C15 Zn<sub>2</sub>Hf | r2SCAN | density of states within about 0.2 eV of the Fermi level: 1.036 states/eV per atom | shear modulus (Hill average): 68.16 GPa | Young's modulus (Hill average): 172.5 GPa | elastic constant C11: 212.7 GPa | elastic constant C12: 77.31 GPa | elastic constant C44: 68.47 GPa
ReRh (space group P4/mmm), +2% uniaxial strain along [110] | vdW-DF-C09 | density of states within about 0.2 eV of the Fermi level: 0.950 states/eV per atom | mean Fermi velocity: 5.111 10⁵ m/s | energy relative to the unstrained cell: 6.472 meV/atom | uniaxial stress, positive in tension: 7.115 GPa
monoclinic PdTi<sub>2</sub>ZrSi<sub>4</sub> (space group Pm, no. 6) | vdW-DF-cx (remark: doubtful: the average over energy may be far from the value at the Fermi level itself, and can even change the other way) | density of states within about 0.2 eV of the Fermi level: 0.609 states/eV per atom
orthorhombic Sn<sub>8</sub>PtPd (space group C222, no. 21), uniaxial strain ε = +3% along [100] | PBEsol (remark: doubtful) | density of states within about 0.2 eV of the Fermi level: 0.397 states/eV per atom | energy relative to the unstrained cell: 5.595 meV/atom
orthorhombic Tl<sub>2</sub>Zr<sub>3</sub>Mg<sub>3</sub> (space group Amm2, no. 38) | PBE | density of states within about 0.2 eV of the Fermi level: 0.752 states/eV per atom
orthorhombic NbTa<sub>2</sub>CN<sub>2</sub> (space group Amm2, no. 38) | PBEsol | density of states within about 0.2 eV of the Fermi level: 0.236 states/eV per atom
hexagonal Co<sub>3</sub>Nb<sub>3</sub>GeSi<sub>2</sub> (space group P-6, no. 174) | PBE | density of states within about 0.2 eV of the Fermi level: 0.878 states/eV per atom
cubic dicobalt silicide (space group Fm-3m, no. 225) | PBEsol | density of states within about 0.2 eV of the Fermi level: 1.368 states/eV per atom | mean Fermi velocity: 3.058 10⁵ m/s | spin polarisation near the Fermi level: -38.14 % | largest spin moment on one atom: 0.269 μB
hexagonal gallium monophosphide (space group P-6m2, no. 187) | PW91 | density of states within about 0.2 eV of the Fermi level: 0.375 states/eV per atom | mean Fermi velocity: 10.51 10⁵ m/s | energy relative to the wurtzite structure: 511.2 meV/atom
cubic scandium monoarsenide (space group Fm-3m, no. 225), keeping the YAs lattice | BLYP | density of states within about 0.2 eV of the Fermi level: 0.119 states/eV per atom | shear modulus (Hill average): 29.41 GPa | Young's modulus (Hill average): 68.20 GPa | elastic constant C11: 59.30 GPa | elastic constant C12: 20.39 GPa | elastic constant C44: 38.80 GPa
hexagonal MoNbN<sub>2</sub>I<sub>2</sub> (space group P-6m2, no. 187) | optB88-vdW | density of states within about 0.2 eV of the Fermi level: 0.693 states/eV per atom
CaSnSe2Te, sheet | LDA (VWN) | density of states within about 0.2 eV of the Fermi level: 0.801 states/eV per atom
trigonal Pt<sub>2</sub>Fe (space group P-3m1, no. 164), keeping the FeCo<sub>2</sub> lattice | MS2 | density of states within about 0.2 eV of the Fermi level: 0.740 states/eV per atom | mean Fermi velocity: 5.658 10⁵ m/s | spin polarisation near the Fermi level: 6.90 % | largest spin moment on one atom: 2.626 μB
RuNiZnSn (space group P4mm) | rSCAN | density of states within about 0.2 eV of the Fermi level: 0.365 states/eV per atom | mean Fermi velocity: 5.419 10⁵ m/s
MnFeNi6 (space group P4/mmm), +3.6% biaxial strain in the (110) plane | TPSS | density of states within about 0.2 eV of the Fermi level: 0.672 states/eV per atom | spin polarisation near the Fermi level: -42.39 % | largest spin moment on one atom: 3.385 μB
cubic Ga<sub>2</sub>PdLi (space group Fm-3m, no. 225) | PBEsol | density of states within about 0.2 eV of the Fermi level: 0.227 states/eV per atom | mean Fermi velocity: 10.64 10⁵ m/s
orthorhombic mercury(II) selenide (space group Cmcm, no. 63) | WC | density of states within about 0.2 eV of the Fermi level: 0.491 states/eV per atom | mean Fermi velocity: 5.733 10⁵ m/s
ZrMoN2 (space group P-6m2), +1% biaxial strain in the (0001) plane, other dimensions held | PBE | density of states within about 0.2 eV of the Fermi level: 0.447 states/eV per atom | mean Fermi velocity: 4.357 10⁵ m/s | energy relative to the unstrained cell: 4.570 meV/atom | mean in-plane stress, positive in tension: 5.290 GPa
orthorhombic Zr<sub>2</sub>TaHfSi<sub>4</sub> (space group Pmmm, no. 47) | PBEsol | density of states within about 0.2 eV of the Fermi level: 0.510 states/eV per atom
monoclinic copper dibromide (space group P2<sub>1</sub>/c, no. 14) | SCAN | density of states within about 0.2 eV of the Fermi level: 0.580 states/eV per atom
Pd3Sn (space group Pmmn), on the lattice of Ag3Sn | PBEsol | density of states within about 0.2 eV of the Fermi level: 0.443 states/eV per atom
cubic AlZr<sub>3</sub> (space group Pm-3n, no. 223) | PBE | density of states within about 0.2 eV of the Fermi level: 1.114 states/eV per atom
trigonal InAg<sub>2</sub>Ni (space group P3m1, no. 156) | PBE | density of states within about 0.2 eV of the Fermi level: 0.524 states/eV per atom | mean Fermi velocity: 5.540 10⁵ m/s
monoclinic Sn<sub>2</sub>VS<sub>2</sub>Se<sub>4</sub> (space group Cm, no. 8), +2.25% biaxial strain parallel to (001), zero out-of-plane strain | PBE+D3(BJ) | density of states within about 0.2 eV of the Fermi level: 0.494 states/eV per atom | spin polarisation near the Fermi level: 56.95 % | largest spin moment on one atom: 1.122 μB | energy relative to the unstrained cell: 8.163 meV/atom | mean in-plane stress, positive in tension: 2.535 GPa